DFT results

formula & symmetry & functional & cell volume per atom [Å³/atom] \\
\hline
Rb3(AsF6)Cl2 & C2/m & r²SCAN & 24.6 \\
LiFe2OF5 & Pc & r²SCAN+U & 10.9 \\